DFT results

PBEsol predicts that SiCO4 [P21, monoclinic] has a harmonic mean of the directional hole effective masses of 2.507 mₑ, a Hill-averaged shear modulus G_H of 66.82 GPa and a Young's modulus (Voigt–Reuss–Hill average) of 145.6 GPa.
PBEsol gives Mg2CdBeS4 [Cm] a volume per atom of 21 A^3/atom.
PBE gives LaNi2Ge2 [I4/mmm, tetragonal] a volume per atom of 18 A^3/atom.
PET-OMat-S (machine-learned potential) gives hexagonal rhenium diboride (-2% [1-100] uniaxial strain) a lowest Γ-point phonon frequency excluding acoustic modes (imaginary reported as negative) of 150.3 1/cm.
PBEsol predicts that LuAuGe [P63mc, hexagonal] (+0.5% [0001] uniaxial strain) has an E_strained − E_unstrained of 0.239 meV/atom and a σ (uniaxial, tension positive) of 0.769 GPa.
PBEsol gives Mg3HgS4 [P3m1] a volume per atom of 23 A^3/atom.
PET-MAD-S 1.6 (machine-learned potential) gives SiGe [R-3m] (+1% biaxial strain in the (0001) plane) an E_strained − E_unstrained of 2.321 meV/atom and an average in-plane stress (σ_xx + σ_yy)/2 (tensile > 0) of 1.711 GPa.
PBE+D3(BJ) predicts that NbW2MoS8 [Imm2, orthorhombic] has an a-axis length of 3.191 Å, a length of lattice vector b of 23.90 Å, a c-axis lattice parameter of 5.529 Å, a mass density of 6.401 g/cm3, an average nearest-neighbor distance ⟨d_NN⟩ of 2.412 Å and a minimum distance from W to its nearest neighbors of 2.414 Å.